Computed values

PbBrI(110) slab [Pnma], 10.0 Å slab
functional: DFT (r2SCAN)
specific surface energy: 0.21 J m-2